Computed values

Task: estimate the LAK result for Zr2MoWGe4Si4 [C222].
Answer: DOS within ~0.4 eV of EF 0.203 states/eV per atom

Q: What does LDA give for monoclinic AgAu₅Zn₄ intermetallic [#12]?
A: The DOS within ~0.4 eV of EF is 0.252 states/eV per atom.

Q: What does HSE06 give for rhombohedral ordered Sr₁.₇₅Ca₀.₂₅As [#160]?
A: The DOS within ~0.4 eV of EF is 0.424 states/eV per atom.

Task: estimate the LDA result for A15 V3Pd [Pm-3n].
Answer: DOS within ~0.4 eV of EF 1.309 states/eV per atom

Task: estimate the r2SCAN result for monoclinic SrIrZnCd intermetallic [#8].
Answer: DOS within ~0.4 eV of EF 0.476 states/eV per atom, max. Γ phonon freq. (computed cell) 207.3 cm^-1 and formation energy referenced to the R3m phases of SrIrZn₂ and SrIrCd₂ 63.03 meV per atom

Q: What does mBEEF give for trigonal W₄V₂CN₅ [#156]?
A: The DOS within ~0.4 eV of EF is 0.536 states/eV per atom.

Task: estimate the r²SCAN+D3(BJ) result for Nb2Se [P4/nmm].
Answer: DOS within ~0.4 eV of EF 0.540 states/eV per atom and max. Γ phonon freq. (computed cell) 263.9 cm^-1

Q: What does HISS give for tetragonal CoRuPd₄Al₆ intermetallic [#139] (remark: doubtful: the cells may be in different spin or electronic states, so their differences needn't come from the stated change)?
A: The DOS within ~0.4 eV of EF is 0.201 states/eV per atom and the max. Γ phonon freq. (computed cell) is 392.9 cm^-1.

Task: estimate the r2SCAN result for tetragonal ScAuAg intermetallic [#107].
Answer: DOS within ~0.4 eV of EF 0.349 states/eV per atom

Task: estimate the r2SCAN result for orthorhombic KHg₂BSe₂S₂ [#31] (remark: doubtful).
Answer: DOS within ~0.4 eV of EF 0.097 states/eV per atom

Q: What does r²SCAN+SOC give for tetragonal MgInZr₈Ag₂ intermetallic [#139] (in the unit cell of MgInZr₈Cu₂)?
A: The DOS within ~0.4 eV of EF is 0.774 states/eV per atom.

Task: estimate the r2SCAN result for tetragonal LaYH₄ (lanthanum yttrium hydride) [#129] (2/2 superlattice).
Answer: DOS within ~0.4 eV of EF 0.256 states/eV per atom

Q: What does PBEsol give for monoclinic Nb₄VCrC₂N₄ [#8]?
A: The DOS within ~0.4 eV of EF is 0.387 states/eV per atom, the Voigt–Reuss–Hill shear modulus is 192.4 GPa, the Young's modulus (Voigt–Reuss–Hill average) is 481.3 GPa, the max. Γ phonon freq. (computed cell) is 694.7 cm^-1, the formation energy referenced to the Amm2 phases of Nb₂VCN₂ and Nb₂CrCN₂ is -7.740 meV per atom and the Poisson's ratio from the Hill-averaged bulk and shear moduli is 0.251.

Q: What does r2SCAN give for monoclinic Sn₄Ge₂Si₃C₃ [#8]?
A: The DOS within ~0.4 eV of EF is 0.154 states/eV per atom, the max. Γ phonon freq. (computed cell) is 597.3 cm^-1 and the formation energy referenced to the P3m1 phases of Ge₂SiC and Sn₂SiC is 10.91 meV per atom.

Q: What does PBEsol give for tetragonal In₄Bi₃Sb (indium bismuth antimonide) [#107]?
A: The DOS within ~0.4 eV of EF is 0.360 states/eV per atom, the max. Γ phonon freq. (computed cell) is 129.9 cm^-1 and the formation energy referenced to the P4/nmm phases of InBi and InSb is 2.457 meV per atom.

Q: What does PBEsol give for AlB2-type ScZn₂?
A: The DOS within ~0.4 eV of EF is 0.686 states/eV per atom, the Voigt–Reuss–Hill shear modulus is 56.99 GPa, the Young's modulus (Voigt–Reuss–Hill average) is 140.3 GPa, the stiffness matrix element C11 is 193.7 GPa, the stiffness matrix element C12 is 49.45 GPa and the stiffness matrix element C13 is 52.53 GPa.

Q: What does r2SCAN give for orthorhombic SrNiGe₃ (strontium nickel germanide) [#42]?
A: The DOS within ~0.4 eV of EF is 0.324 states/eV per atom and the max. Γ phonon freq. (computed cell) is 236.0 cm^-1.

Task: estimate the LDA result for tetragonal Zr₄Ta₄AgAu₃ intermetallic [#107].
Answer: DOS within ~0.4 eV of EF 0.831 states/eV per atom

Q: What does r2SCAN give for orthorhombic Y₂MnRe₃Al₄C₂ [#69] (in the unit cell of Y₂MnFe₃Al₄C₂)?
A: The DOS within ~0.4 eV of EF is 0.417 states/eV per atom, the spin polarization near EF is -0.58 % and the highest spin magnetic moment among all atomic sites is 1.599 μ_B.

Task: estimate the HSE06 result for monoclinic Y₃Zn₂CdIn₆ intermetallic [#12] (+2% uniaxial deformation along [010]).
Answer: DOS within ~0.4 eV of EF 0.307 states/eV per atom, energy difference ΔE with respect to the unstrained lattice 2.730 meV per atom and applied uniaxial stress (σ > 0 for tension) 1.928 GPa

Task: estimate the r²SCAN+D3(BJ) result for Ta2Te3Se [P-3m1].
Answer: DOS within ~0.4 eV of EF 0.510 states/eV per atom, max. Γ phonon freq. (computed cell) 231.7 cm^-1 and formation energy referenced to the P3̄m1 phases of TaSe₂ and TaTe₂ 7.681 meV per atom

Task: estimate the MS-B86bl result for Pd3PtSi8 [Pm-3m].
Answer: DOS within ~0.4 eV of EF 0.304 states/eV per atom

Task: estimate the r²SCAN+rVV10 result for Sn4SeTe7 [Cm].
Answer: DOS within ~0.4 eV of EF 0.342 states/eV per atom

Q: What does PBEsol give for monoclinic Zr₆C₃N₂ [#12]?
A: The DOS within ~0.4 eV of EF is 0.305 states/eV per atom, the Voigt–Reuss–Hill shear modulus is 146.8 GPa, the Young's modulus (Voigt–Reuss–Hill average) is 356.7 GPa, the Poisson's ratio from the Hill-averaged bulk and shear moduli is 0.215, the vL (polycrystal) is 7.700 km/s and the polycrystalline transverse sound velocity is 4.638 km/s.

Q: What does r²SCAN+rVV10 give for tetragonal BaMnCoP₂ (barium manganese cobalt phosphide) [#119] (remark: doubtful: the cells may be in different spin or electronic states, so their differences needn't come from the stated change)?
A: The DOS within ~0.4 eV of EF is 0.583 states/eV per atom.

Task: estimate the PBEsol result for tetragonal Ag₂InO₄ (silver indium oxide) [#88].
Answer: DOS within ~0.4 eV of EF 0.468 states/eV per atom, Voigt–Reuss–Hill shear modulus 32.59 GPa, Young's modulus (Voigt–Reuss–Hill average) 90.94 GPa, stiffness matrix element C11 215.5 GPa, stiffness matrix element C12 129.9 GPa and stiffness matrix element C13 102.3 GPa

Q: What does r2SCAN give for monoclinic Ti₄CuAgAl₆ intermetallic [#12]?
A: The DOS within ~0.4 eV of EF is 0.484 states/eV per atom, the max. Γ phonon freq. (computed cell) is 369.9 cm^-1 and the formation energy referenced to the Cmmm phases of Ti₂AgAl₃ and Ti₂CuAl₃ is 5.633 meV per atom.

Task: estimate the r²SCAN+SOC result for Ru [Cmcm].
Answer: DOS within ~0.4 eV of EF 0.790 states/eV per atom

Q: What does TM give for tetragonal In₂PTe [#123]?
A: The DOS within ~0.4 eV of EF is 0.260 states/eV per atom.

Q: What does HISS give for Ni3ZnC [Pm-3m]?
A: The DOS within ~0.4 eV of EF is 0.500 states/eV per atom.

Q: What does LDA give for monoclinic Ag₂TiInO₄ (silver titanium indium oxide) [#12] (in the unit cell of Ag₂CrInO₄)?
A: The DOS within ~0.4 eV of EF is 0.423 states/eV per atom and the highest spin magnetic moment among all atomic sites is 0.380 μ_B.

Q: What does PBEsol give for Nb3In [P4/mmm]?
A: The DOS within ~0.4 eV of EF is 0.648 states/eV per atom.